Simulation summary

Compound & Case & Method & Remark & m_spin(coated FM slab) − m_spin(uncoated FM slab) [μB per molecule] \\
\hline
Ni(111) (clean surface) & ordered monolayer of the alkyne C20H38 (R-C≡CH → RCC* + ½ H2, R = octadecyl), 1-molecule cell, 4.81 molecules/nm² & r2SCAN+rVV10 on rev-vdW-DF2 geometries & not checked against measurements; uncertain by about 0.2 μB & -1.1 \\
Co(0001) (clean surface) & ordered monolayer of the phosphonic acid C6H6F9O3P (R-PO(OH)2 → RPO3H* + ½ H2, R = 1H,1H,2H,2H-perfluorohexyl), 1-molecule cell, 3.17 molecules/nm² & BEEF-vdW on rev-vdW-DF2 geometries & not checked against measurements; uncertain by about 0.2 μB & 0.1 \\